First-principles data

We ran HSE on a (101) film of Mg3RhAg2 (about 9 Å thick (on the ordered crystal's own axes), with Zn for the outermost Ag) (remark: doubtful) and found that its near-Fermi-level density of states (DOS, window half-width ≈ 0.2 eV) is 0.269 states/eV per atom.
We ran HSE on a (100) film of SrPd4Si4 (about 8 Å thick (on the ordered crystal's own axes), with Pt for the outermost Pd) and found that its near-Fermi-level density of states (DOS, window half-width ≈ 0.2 eV) is 0.234 states/eV per atom.
When orthorhombic TaW2B4(010) surface (Immm) (8.0 Å film) is calculated with GGA-PBEsol, the near-Fermi-level density of states (DOS, window half-width ≈ 0.2 eV) is 0.470 states/eV per atom.
We ran HSE on tetragonal BaMg2Si2 (I4/mmm) and found that its near-Fermi-level density of states (DOS, window half-width ≈ 0.2 eV) is 0.122 states/eV per atom.